At the r²SCAN level, Cr3ZnO4 [Cm] shows a largest site-resolved magnetic moment of 2.71 μB, a μ_0M_s of 0.00 T, a modulus of the electron spin polarization P(E_F) of 0.00 % and an energy advantage of parallel spin alignment over the best alternative arrangement of -150 meV per magnetic atom.